When CH2 adsorbed on the (111) face of iridium with an existing adlayer of 3.1 acac/nm² (1.61 nm² cell, acac: acetylacetonate) is calculated with r2SCAN+rVV10//rev-vdW-DF2 (remark: the same calculation in rev-vdW-DF2 missed its lab check on clean surfaces; the layer rearranges into a lower form than its reference; the layer has a lower arrangement that the search missed; the search may have missed a lower arrangement of the layer), the E_form using CH4 gas and H2 gas as references is 0.88 eV.
When N in place of O near the interface of amorphous SiO2 atop amorphous InGaZnO4 in model 2 (a-InGaZnO4 side of interface 1, d = 1.5 Å) is calculated with DFT-HSE06 (remark: one site in one model; shallow levels aren't counted; includes a wider rearrangement of the stack; a more oxidized form may be more stable), the preferred charge state for a Fermi level at the valence band top of amorphous InGaZnO4 is 5 e.
When gaseous IrCp(thf) (name: (cyclopentadienyl)(tetrahydrofuran)iridium) is calculated with G0W0@ωB97X-D3(BJ)//ωB97X-D3(BJ) (remark: not checked against measurements; a ground state's spin is unsure), the electron binding energy of occupied level 1, numbered downward from the highest with degenerate levels taken together is 5.4 eV, the electron binding energy of occupied level 2, numbered downward from the highest with degenerate levels taken together is 5.8 eV, the electron binding energy of occupied level 3, numbered downward from the highest with degenerate levels taken together is 6.3 eV, the electron binding energy of occupied level 4, numbered downward from the highest with degenerate levels taken together is 6.5 eV, the electron binding energy of occupied level 5, numbered downward from the highest with degenerate levels taken together is 6.9 eV and the electron binding energy of occupied level 6, numbered downward from the highest with degenerate levels taken together is 7.1 eV.
We ran HISS on Fe on Ga's site next to a vacancy of Ga in wurtzite GaN (P63mc) (net spin 3 μB at charge +1 and 2 μB at charge 0) (remark: the spin is unsure; may be a broken-symmetry spin state; this method missed its lab check) and found that its transition level ε(+/0) measured from the VBM is 1.26 eV and its transition level ε(+/0) measured down from the CBM is 2.79 eV.
When Cl on C's site next to P on C's site in 4H-SiC (P63mc) (in its lowest form at each charge) is calculated with DFT-r2SCAN (remark: not checked against measurements), the defect relaxation volume for q = 0 is 26.3 Å^3, the biaxial strain coefficient of the formation energy, (001) plane, tensile strain positive, charge state q = 0 is -689 meV/%, the strain derivative of the defect formation energy for uniaxial stress along [100] (tensile strain positive), charge state 0, minimum over defect orientations is -297 meV/% and the strain derivative of the defect formation energy for uniaxial stress along [100] (tensile strain positive), charge state 0, maximum over defect orientations is -232 meV/%.
We ran DFT-r2SCAN on BeTe (F-43m) (in tension along [100], other stresses relaxed) (remark: past the first instability in r2SCAN) and found that its strain energy at 30% tensile strain is 474.5 meV per atom, its strain energy at 32.5% tensile strain is 547.8 meV per atom, its strain energy at 35% tensile strain is 624.2 meV per atom, its strain energy at 37.5% tensile strain is 703.4 meV per atom, its strain energy at 40% tensile strain is 784.7 meV per atom and its strain energy at 42.5% tensile strain is 867.8 meV per atom.
We ran DFT-r2SCAN on diffusion of the pair of substitutional Mg and a vacancy on Al sites along the (211) twin boundary in θ-CuAl2 (remark: not checked against measurements; a lower path may exist) and found that its migration energy barrier in the [01-1] direction is 1.16 eV, its in-plane hopping barrier perpendicular to [01-1] is 1.16 eV, its migration barrier along the easiest direction, referenced to bulk is 0.14 eV and its migration barrier in the easiest direction minus the bulk's, plus the segregation energy is -0.33 eV.
When a single Na adatom on the bare anatase TiO2(101) surface is calculated with transition-state theory on r2SCAN+rVV10 (remark: this method missed its lab check on barriers), the adatom hop rate per path along the easy diffusion direction at 25 °C is 160 s⁻¹, the adatom hop rate per path along the easy diffusion direction at 100 °C is 20000 s⁻¹, the adatom hop rate per path along the easy diffusion direction at 250 °C is 4.7e+06 s⁻¹ and the adatom hop rate per path along the easy diffusion direction at 400 °C is 9.7e+07 s⁻¹.